formula & method & permanent dipole moment [D] \\
\hline
gaseous In(SiCl2CH3)(CH3)2 & ωB97X-D3(BJ) & 2.80 \\